Calculated properties

We ran DFT-r2SCAN on YCu3O6 (C2/c, #15) and found that its formation enthalpy is -1.42 eV/atom.
When TiNb4S8 (P6_3/mmc, #194) is calculated with DFT-r2SCAN, the formation enthalpy is -1.43 eV/atom.
We ran DFT-r2SCAN on SrRu2Te5 (Pca2_1, #29) and found that its formation enthalpy is -0.66 eV/atom.
When a (01-15)-oriented ZrTiVMn3 surface (R3m, #160) is calculated with DFT-r2SCAN, the surface energy per unit area is 2.10 J m⁻².
We ran r2SCAN+rVV10 on Cu4SnTe4 (R3m, #160) and found that its formation enthalpy is -0.08 eV/atom.
When Al2NbVTe6 (C2/c) is calculated with r2SCAN+rVV10, the theoretical band gap E_g is 0.00 eV.
We ran DFT-r2SCAN on a (11-20)-oriented BeScON surface (P3m1, #156) and found that its surface energy per unit area is 1.59 J m⁻².
When ScAlNb2Te6 (Pnma) is calculated with r2SCAN+rVV10, the theoretical density is 6.06 g/cm3, the decomposition energy (negative if stable) is 110 meV/atom, the E_coh per atom is 4.33 eV/atom and the Fermi-level density of states is 0.10 per eV per atom.